We ran PBE+D3(BJ) on Sb substituting for Se (site 3 of 3) in Pt3SSe3Te2 (space group P3m1) (1 in 12) and found that its energy of substitution is 0.05 eV.

We ran PET-OMat-S (machine-learned potential) on Ga at the Ge position (GaGe) (site 4 of 5) in orthorhombic SiGe7 (space group Amm2) (1/28 substitution) and found that its energy of substitution is 0.09 eV.

We ran RPBE on Ge substituting for Si in stishovite (SiO2) (space group P42/mnm) (1 in 8) (remark: doubtful: it includes the strain energy of another functional's geometry) and found that its energy of substitution is 3.27 eV.

When Ni at the Mn position (NiMn) in cubic perovskite KMnF3 (space group Pm-3m) (1/8 substitution) is calculated with GGA-PBE (remark: doubtful: it includes the strain energy of another functional's geometry), the energy of substitution is 2.01 eV.

When Bi substituting for Sn in NaSnP (space group P63mc) (1 in 8) is calculated with GGA-PBE, the energy of substitution is 0.84 eV.

When Ta at the Nb position (TaNb) in tetragonal TiNbCo6 (space group P4/mmm) (1/4 substitution) is calculated with LDA (remark: doubtful: it includes the strain energy of another functional's geometry), the energy of substitution is -0.30 eV.

When Hg substituting for Si in SiAl7 (space group P4/mmm) (1 in 8) is calculated with GGA-PBEsol, the energy of substitution is 0.19 eV.

We ran GGA-PBEsol on In at the Si position (InSi) (site 3 of 3) in triclinic Ge5Si3 (space group P1) (1/12 substitution) and found that its energy of substitution is 0.77 eV.

We ran GGA-PBEsol on Si at the Al position (SiAl) in tetragonal Al2PSb (space group P-4m2) (1/16 substitution) and found that its energy of substitution is 1.42 eV.

When Sn substituting for Ti in rhombohedral BaTiO3 (space group R3m) (under -3% of biaxial strain in the (0001) plane, 1 in 7) is calculated with GGA-PBEsol (remark: doubtful), the energy of substitution is 5.05 eV.

When Ge substituting for Al in AlIn3P4 (space group P-43m) (1 in 4) is calculated with r²SCAN, the energy of substitution is 2.39 eV.

When As at the Ge position (AsGe) in orthorhombic Sr2Ni2SiGe (space group Pmm2) (1/4 substitution) is calculated with GGA-PBEsol, the energy of substitution is -0.99 eV.

We ran SevenNet-0 (machine-learned potential) on F at the C position (FC) in rhombohedral TiTaCN (space group R3m) (1/7 substitution) and found that its energy of substitution is -1.41 eV.

We ran revTPSS on Sn at the Ti position (SnTi) in δ-TiH2 (1/16 substitution) (remark: doubtful: it includes the strain energy of another functional's geometry) and found that its energy of substitution is 4.95 eV.

We ran r²SCAN on As substituting for Ge in GeSi9 (space group I-4) (1 in 4) (remark: doubtful: it includes the strain energy of another functional's geometry) and found that its energy of substitution is 0.47 eV.

We ran GGA-PBE on Cl at the S position (ClS) (site 4 of 4) in hexagonal TaMo3S8 (space group P-6m2) (1/24 substitution) (remark: doubtful: it includes the strain energy of another functional's geometry) and found that its energy of substitution is 1.12 eV.

We ran r²SCAN on Hg substituting for In in Sc6CdIn (space group P-6m2) (1 in 6) and found that its energy of substitution is 0.38 eV.

We ran LDA on Rb substituting for K (8-fold site) in TaK$_3$O$_8$ (space group I-42m) (1 out of 6) (remark: doubtful: it includes the strain energy of another functional's geometry) and found that its energy of substitution is 0.09 eV.

When Cd at the Cu position (CdCu) in stannite Cu2MnSnS4 (space group I-42m) (1/8 substitution) is calculated with GGA-PBEsol, the energy of substitution is 0.00 eV.

When Si at the B position (SiB) in calcite-type InBO3 (1/8 substitution) is calculated with r²SCAN, the energy of substitution is 2.63 eV.

When Cl substituting for O (site 5 of 5) in Y2GeSiO7 (space group Cm) (1 in 21) is calculated with SevenNet-l3i5+D3(BJ) (machine-learned potential), the energy of substitution is 3.77 eV.

When Zr at the Ti position (ZrTi) in tetragonal TiTaMo6 (space group P4/mmm) (1/4 substitution) is calculated with MS2 (remark: doubtful: it includes the strain energy of another functional's geometry), the energy of substitution is 0.61 eV.

When S at the Sb position (SSb) in tetragonal MgAgSb (space group I-4m2) (+1.2% biaxial strain in the (001) plane, 1/8 doping) is calculated with r²SCAN+rVV10 (remark: doubtful: it includes the strain energy of another functional's geometry), the energy of substitution is 0.12 eV.

When Si at the Ge position (SiGe) in alpha-cristobalite GeO2 (1/8 substitution) is calculated with GGA-PBEsol, the energy of substitution is -3.54 eV.

When Cr at the W position (CrW) in hexagonal TaWTe4 (space group P-6m2) (1/4 substitution) is calculated with LDA (remark: doubtful: it includes the strain energy of another functional's geometry), the energy of substitution is 0.14 eV.

We ran LDA on Li substituting for Hg in HgZnSTe (space group R3m) (1 in 7) (remark: doubtful: it includes the strain energy of another functional's geometry) and found that its energy of substitution is -1.28 eV.

We ran MACE-MPA-0 (machine-learned potential) on Ga at the Si position (GaSi) in tetragonal MoGeSi (space group I4mm) (1/9 substitution) and found that its energy of substitution is 0.61 eV.

When Cd at the Al position (CdAl) in trigonal In5AlP5As (space group P3m1) (1/4 substitution) is calculated with PET-OMat-S+D3(BJ) (machine-learned potential), the energy of substitution is 1.11 eV.

When Na substituting for K in KAu4Sn2 (space group I4/mcm) (1 in 4) is calculated with r²SCAN+rVV10 (remark: doubtful: it includes the strain energy of another functional's geometry), the energy of substitution is 0.36 eV.

When Ga at the Ge position (GaGe) in hexagonal GeSiC2 (space group P-6m2) (1/9 substitution) is calculated with LDA (remark: doubtful: it includes the strain energy of another functional's geometry), the energy of substitution is 1.23 eV.

When Cl at the S position (ClS) in tetragonal Pb3S2Se (space group I4/mmm) (1/10 substitution) is calculated with r²SCAN, the energy of substitution is -0.16 eV.

We ran PET-OMat-S (machine-learned potential) on B at the Si position (BSi) in tetragonal Sn2Ge5Si (space group I-4) (1/4 substitution) and found that its energy of substitution is 0.80 eV.